formula & case & theory & remark & 0 K thermochemical threshold energy [eV] \\
\hline
H-atom loss on electron ionization of gaseous OsH$_{2}$ (products: OsH⁺ + H + 2 e⁻) & - & r²SCAN-D4//ωB97X-D3(BJ) & not checked against measurements & 11.18 \\
gas-phase ion-pair formation e⁻ + Mn(MeCp)(CO)3 → Mn(MeCp)(CO)2⁻ + CO⁺ + e⁻ & - & ωB97M-V//ωB97X-D3(BJ) & not checked against measurements; the double hybrid and the other functionals disagree & 14.87 \\
gas-phase dissociative ionization e⁻ + MoCp(CO)3 → Mo(CO)3⁺ + Cp + 2 e⁻ & - & B2GP-PLYP-D3(BJ)//ωB97X-D3(BJ) & not checked against measurements & 12.30 \\
gas-phase dissociative ionization e⁻ + Si(OMe)(OEt) → Si(OMe) + OEt⁺ (rearranged) + 2 e⁻ & - & ωB97M-V//ωB97X-D3(BJ) & not checked against measurements & 11.05 \\
gas-phase dissociative ionization e⁻ + WF5(OSiMe3) → WF4(OSiMe3) + F⁺ + 2 e⁻ & - & PBE0-D3(BJ)//ωB97X-D3(BJ) & not checked against measurements & 22.39 \\
gas-phase dissociative ionization e⁻ + BH2(vinyl) → BH2 + C2H3⁺ + 2 e⁻ & - & CCSD(T)//ωB97X-D3(BJ) & not checked against measurements & 13.60 \\
the gas-phase dissociative ionization e⁻ + SbO2F → SbOF⁺ + O + 2 e⁻ & - & ωB97M-V//ωB97X-D3(BJ) & not checked against measurements; unsure, as CCSD(T) disagrees & 12.19 \\
the gas-phase dissociative electron attachment e⁻ + tBuCl → CH3CClCH3 + CH3⁻ & parent molecule: tert-butyl chloride & r²SCAN-D4//ωB97X-D3(BJ) & not checked against measurements & 3.38 \\
dissociative electron capture by gaseous SFCl to give SCl + F⁻ & - & PBE0-D3(BJ)//ωB97X-D3(BJ) & not checked against measurements & 0.21 \\
Cl⁺ fragment ion production via e⁻ + GaClBr$_{2}$ → GaBr$_{2}$ + Cl⁺ + 2e⁻ in the gas phase & - & PBE0-D3(BJ)//ωB97X-D3(BJ) & not checked against measurements & 16.95 \\
dissociative electron capture by gaseous CO$_{2}$ to give CO + O⁻ & - & CCSD(T)//ωB97X-D3(BJ) & not checked against measurements & 3.96 \\
the gas-phase dissociative electron attachment e⁻ + Hf(iPr)Cl3 → Hf(iPr)Cl2 + Cl⁻ & - & r²SCAN-D4//ωB97X-D3(BJ) & not checked against measurements & 1.89 \\
the gas-phase dissociative electron attachment e⁻ + TiH2Cl2 → TiH2Cl + Cl⁻ & - & r²SCAN-D4//ωB97X-D3(BJ) & not checked against measurements & 1.05 \\
gas-phase dissociative ionization e⁻ + SiCl2(OMe2) → SiCl2 + Me2O⁺ + 2 e⁻ & - & CCSD(T)//ωB97X-D3(BJ) & not checked against measurements & 10.58 \\
dissociative electron capture by gaseous IrBr(CO)$_{3}$ to give Ir(CO)$_{3}$ + Br⁻ & - & r²SCAN-D4//ωB97X-D3(BJ) & not checked against measurements & 0.13 \\
the gas-phase dissociative electron attachment e⁻ + V(SiH3)Cl3 → V(SiH3)Cl2 + Cl⁻ & - & CCSD(T)//ωB97X-D3(BJ) & not checked against measurements; some of this molecule's thresholds have a large triples correction & 0.11 \\
gas-phase dissociative ionization e⁻ + SiMe2Br2 → SiMe2Br⁺ + Br + 2 e⁻ & - & B2GP-PLYP-D3(BJ)//ωB97X-D3(BJ) & not checked against measurements & 10.75 \\
gas-phase dissociative electron attachment e⁻ + SiF3(NHtBu) → SiF2(NHtBu)⁻ + F & - & ωB97M-V//ωB97X-D3(BJ) & not checked against measurements & 5.20 \\
formation of the ReS2⁺/S⁻ ion pair in electron collisions with free ReS3 molecules & - & CCSD(T)//ωB97X-D3(BJ) & not checked against measurements; some of this molecule's thresholds have a large triples correction; a ground state's spin is unsure & 11.24 \\
gas-phase dissociative electron attachment e⁻ + MoO(acac) → MoO⁻ + acac & acac: acetylacetonato & ωB97M-V//ωB97X-D3(BJ) & not checked against measurements; a ground state's spin is unsure & 3.92 \\
dissociative electron ionisation of isolated V(OH)$_{2}$ (products: V(OH), OH⁺, 2 e⁻) & - & r²SCAN-D4//ωB97X-D3(BJ) & not checked against measurements & 18.05 \\
the gas-phase dissociative electron attachment e⁻ + ZrS2 → ZrS + S⁻ & - & r²SCAN-D4//ωB97X-D3(BJ) & not checked against measurements; a ground state's spin is unsure & 3.07 \\
polar dissociation of an isolated BClBr molecule to BBr⁺ and Cl⁻ by electron impact & - & r²SCAN-D4//ωB97X-D3(BJ) & not checked against measurements & 9.71 \\
the gas-phase ion-pair formation e⁻ + SiHMe(OEt)2 → SiMe(OEt)2⁺ + H⁻ + e⁻ & - & ωB97M-V//ωB97X-D3(BJ) & not checked against measurements & 8.96 \\